First-principles data

When a two-dimensional crystal of WSSe is calculated with DFT-PBE, the average electron effective mass is 0.34 mₑ.

We ran PW91 on tetragonal SrAu2O4 (space group I4_1/a) and found that its average electron effective mass is 2.33 mₑ.

When tetragonal ZrGeO4 (zirconium germanate) (space group P-42_1m) is calculated with DFT-r2SCAN, the average electron effective mass is 0.81 mₑ.

We ran DFT (LDA) on orthorhombic PbGaAlTe4 (space group I222) (remark: doubtful) and found that its average electron effective mass is 0.25 mₑ.

When monoclinic Na5AgF6 (space group P2/m) (+0.8% [100] uniaxial strain) is calculated with DFT-PBE, the average electron effective mass is 0.70 mₑ.

When monoclinic CsP2BiSe6 (space group P2_1) is calculated with PBE+D3(BJ) (remark: doubtful), the average electron effective mass is 1.86 mₑ.

We ran DFT-PBE on a two-dimensional crystal of Ga3As3H2 and found that its average electron effective mass is 0.10 mₑ.

We ran DFT-PBEsol on monoclinic YLuSi2O7 (space group C2/m) and found that its average electron effective mass is 0.48 mₑ.

When CdAl2O4 (space group Fd-3m) (on the lattice of ZnAl2O4) is calculated with DFT (LDA), the average electron effective mass is 0.36 mₑ.

We ran GFN1-xTB (tight binding) on 4H-germanium carbide (+1% (0001) biaxial strain) and found that its average electron effective mass is 0.34 mₑ.

As measured, unstrained WO3 (P21/c) has an electron mass of 0.9 m_e (298 K, approximate value). When tetragonal WO3 (tungsten trioxide) (space group P-42_1m) (-2% (001) biaxial strain) is calculated with DFT-PBE (remark: doubtful), the average electron effective mass is 0.26 mₑ.

When tetragonal ordered Sn0.5Si0.5O2 (space group I4_1md) (+2.4% (001) biaxial strain) is calculated with r²SCAN+rVV10, the average electron effective mass is 0.29 mₑ.